Computed values

hexagonal Ga2 N2 Ti3 in P63/mmc, no. 194 | r²SCAN | shear modulus: 98 GPa | Young's modulus: 244 GPa
monoclinic Fe7 Ga3 in C2/m, no. 12 | r²SCAN | shear modulus: 50 GPa | Young's modulus: 135 GPa
trigonal Al2 Li2 Ni9 O24 Zn11 in P-3m1, no. 164 | r2SCAN+U | shear modulus: 77 GPa | Young's modulus: 205 GPa
monoclinic Na1 Ni1 O6 Si2 in C2/c, no. 15 | r²SCAN | shear modulus: 54 GPa | Young's modulus: 141 GPa
CsB4C2N3 in C2/c | r²SCAN | shear modulus: 51 GPa | Young's modulus: 127 GPa
LiY7Ni7CrF40 in P1 | r2SCAN+U | shear modulus: 33 GPa | Young's modulus: 82 GPa
LiCaAs in P63/mmc | r2SCAN+rVV10 | shear modulus: 42 GPa | Young's modulus: 98 GPa
monoclinic N5 Si4 in C2/m, no. 12 | r²SCAN | shear modulus: 110 GPa | Young's modulus: 279 GPa
cubic dicalcium silicide in Fm-3m, no. 225 | r²SCAN | shear modulus: 27 GPa | Young's modulus: 66 GPa
monoclinic O13 Ti10 in C2/m, no. 12 | r²SCAN | shear modulus: 115 GPa | Young's modulus: 292 GPa
monoclinic H6 Ni1 O6 Sn1 in P21, no. 4 | r2SCAN+U | shear modulus: 54 GPa | Young's modulus: 129 GPa
cubic Mg1 Ni2 in Fd-3m, no. 227 | r²SCAN | shear modulus: 72 GPa | Young's modulus: 183 GPa
tetragonal Al1 Ba1 Ga1 Mg2 N4 in I-4, no. 82 | r²SCAN | shear modulus: 83 GPa | Young's modulus: 206 GPa
NiPtP4 in P-1 | r2SCAN+D4 | shear modulus: 80 GPa | Young's modulus: 201 GPa
tetragonal Ba5 F2 Nb16 O23 in I4/mmm, no. 139 | r²SCAN | shear modulus: 92 GPa | Young's modulus: 234 GPa
Ba2ZnNiO5 in P-62m | r2SCAN+U | shear modulus: 47 GPa | Young's modulus: 119 GPa
La3Al8C8 in P-3m1 | r²SCAN | shear modulus: 96 GPa | Young's modulus: 232 GPa
orthorhombic Nb1 O5 V1 in Pnma, no. 62 | r2SCAN+rVV10 | shear modulus: 30 GPa | Young's modulus: 71 GPa
orthorhombic ordered NiGe0.5Si0.5 in Pmmn, no. 59 | r²SCAN | shear modulus: 50 GPa | Young's modulus: 137 GPa
monoclinic Co1 La2 O6 Sn1 in P21/c, no. 14 | r2SCAN+U | shear modulus: 64 GPa | Young's modulus: 168 GPa
trigonal Nb3 Ta4 Te14 in P3, no. 143 | r2SCAN+rVV10 | shear modulus: 21 GPa | Young's modulus: 53 GPa
tetragonal Be1 Mg1 P4 Sn2 in I-4, no. 82 | r²SCAN | shear modulus: 39 GPa | Young's modulus: 99 GPa
rhombohedral Gd2 O10 Th2 U1 in R-3m, no. 166 | r²SCAN | shear modulus: 84 GPa | Young's modulus: 218 GPa
rhombohedral Gd3 O6 Y1 in R-3, no. 148 | r²SCAN | shear modulus: 59 GPa | Young's modulus: 155 GPa